tetragonal InSc₂N₃ (space group P4/nmm, no. 129), (001) surface plane, film 13.6 angstroms in thickness / GW (G0W0@r2SCAN) / theoretical E_g: 1.43 eV
Ba2ZnAsSb (space group P21/m) / MACE-MPA-0 (machine-learned potential) / ΔE_f: -0.89 eV/atom
tetragonal ZnIr₃Fe₂ (space group P4/mmm, no. 123), (101) surface plane, film 5.2 angstroms in thickness / PBEsol / average DOS within approximately ±0.2 eV of the Fermi level: 1.142 states/eV per atom / degree of spin polarisation around E_F: 1.94 % / largest atomic spin magnetic moment: 2.739 μ_B
tetragonal BiZrY (space group I4/mmm, no. 139), Pb-on-Bi substitution (Pb_{Bi}), site fraction 1/10 / HSE06 (remark: doubtful: it includes the strain energy of another functional's geometry) / substitutional energy: 0.61 eV
YbVO3 (space group Pnma), (001) surface, 5.2 Å film / PBEsol / average nearest-neighbor distance: 1.925 Å / slab thickness d between the centres of the outermost atoms: 4.388 Å / shortest nearest-neighbor distance: 1.766 Å
monoclinic InAgTi (space group C2/m, no. 12), (100) surface plane, film 14.3 angstroms in thickness / r²SCAN / average DOS within approximately ±0.2 eV of the Fermi level: 0.588 states/eV per atom / degree of spin polarisation around E_F: 10.83 % / largest atomic spin magnetic moment: 1.256 μ_B
LaNiRuGe2 (space group I-4m2) / PBEsol / second-order elastic constant C33: 157.7 GPa / second-order elastic constant C44: 82.38 GPa / Poisson's ratio ν_H in the Hill approximation: 0.275 / polycrystalline longitudinal sound velocity: 5.051 km/s / S-wave velocity of the polycrystalline material: 2.816 km/s / Debye temperature (elastic): 358.8 K
orthorhombic silicon diselenide (space group Ibam, no. 72) / GW (G0W0@r2SCAN) / theoretical max. energy gap near E_F: 3.275 eV / theoretical occupied-unoccupied gap: 3.275 eV [measured: SiSe2 (phase not stated): band gap 2.4 eV]
orthorhombic PdCs₂Te₂ (space group Immm, no. 71) / rMS-RPBEl / conduction-band effective mass: 0.68 m0
orthorhombic Al₇GaAs₈ (space group Amm2, no. 38), Hg-on-Al substitution (Hg_{Al}) (site 4 of 4), site fraction 1/21 / PET-MAD-S 1.6+D3(BJ) (machine-learned potential) / substitutional energy: 1.83 eV
monoclinic yttrium(III) selenide (Y₂Se₃) (space group C2/m, no. 12), neutral Y monovacancy (V_{Y}) (site 2 of 3), Se-rich case, periodic cell with 30 atoms / TM (remark: doubtful: it includes the strain energy of another functional's geometry) / ΔE_f: 3.30 eV
tetragonal Au₂BaF₁₂ (space group P4̄m2, no. 115) / rev-vdW-DF2 / ΔE_f: -1.59 eV/atom
orthorhombic Hg₂SeTe (space group Pmn2₁, no. 31), (100) surface plane, film 6.7 angstroms in thickness / PBEsol / E_vac − E_CBM: 4.38 eV
Fe3Pt (space group Pm-3n) / PBEsol+DMFT / largest long-lived d-shell local moment in the paramagnetic state: 2.419 μ_B / max. d-shell μ_inst: 2.705 μ_B
tetragonal CdBa₂Se₂F₂ (space group P4̄m2, no. 115), neutral Se monovacancy (V_{Se}), 28-site supercell, all Δμ = 0 relative to the elemental phases / PET-OMat-S (machine-learned potential) / ΔE_f: 2.75 eV
monoclinic Pt₂GeSi₂ (space group P2₁/m, no. 11), (010) surface plane, film 5.4 angstroms in thickness / r²SCAN / average DOS within approximately ±0.2 eV of the Fermi level: 0.361 states/eV per atom